Computed values

According to DFT-r2SCAN, InSb (F-43m) with Ge replacing 6.25% of the Sb atoms (9.0×10²⁰ cm⁻³) (ordered neutral dopants, r2SCAN+rVV10 lattice parameters of the pristine host, spin-orbit coupling neglected) (remark: not checked against measurements) has a scattering potential of the dopant for valence band holes (product of cell volume and r.m.s. matrix element, wave vector change 0.68 Å⁻¹, 0.27 eV from the band edge) of 56 eV Å³.

At the DFT-r2SCAN level, Si-substituted AlSb (F-43m, Sb-site dopant fraction 6.25%, dopant concentration 1.1×10²¹ cm⁻³) (ordered neutral dopants, r2SCAN+rVV10 lattice parameters of the pristine host, spin-orbit coupling neglected) (remark: not checked against measurements) shows a scattering potential of the dopant for valence band holes (product of cell volume and r.m.s. matrix element, wave vector change 0.72 Å⁻¹, 0.22 eV from the band edge) of 33 eV Å³.

According to LAK on r2SCAN+rVV10 geometries, 2H-MoS2 (space group P63/mmc) doped with 2.3×10²¹ cm⁻³ titanium occupying 12.5% of the molybdenum sites (bulk layered compound, periodic impurities in the neutral charge state, lattice vectors from r2SCAN+rVV10 before doping, SOC off) (remark: not checked against measurements) has a scattering potential of the dopant for valence band holes (product of cell volume and r.m.s. matrix element, wave vector change 1.14 Å⁻¹, 0.90 eV from the band edge) of 87 eV Å³.

According to LAK on r2SCAN geometries, AlP (F-43m) with C replacing 1.56% of the P atoms (3.8×10²⁰ cm⁻³) (periodic dopants in charge state q = 0, undoped lattice parameters from r2SCAN, w/o SOC) (remark: not checked against measurements) has a scattering potential of the dopant for valence band holes (product of cell volume and r.m.s. matrix element, wave vector change 0.50 Å⁻¹, 0.12 eV from the band edge) of 12 eV Å³.

According to DFT-r2SCAN, Be-doped InAlP2 (P-4m2, 1.4×10²¹ cm⁻³, 12.5% of In sites substituted) (ordered alloy supercell, periodic charge-neutral doping, pristine r2SCAN lattice constants, SOC not included) (remark: not checked against measurements) has a scattering potential of the dopant for valence band holes (product of cell volume and r.m.s. matrix element, wave vector change 0.78 Å⁻¹, 0.21 eV from the band edge) of 2 eV Å³.

According to HSE06 on r2SCAN geometries, Zn-substituted SiGe (F-43m, Si-site dopant fraction 6.25%, dopant concentration 1.5×10²¹ cm⁻³) (ordered alloy supercell, periodic charge-neutral doping, pristine r2SCAN lattice constants, SOC not included) (remark: not checked against measurements) has a scattering potential of the dopant for valence band holes (product of cell volume and r.m.s. matrix element, wave vector change 0.80 Å⁻¹, 0.36 eV from the band edge) of 190 eV Å³.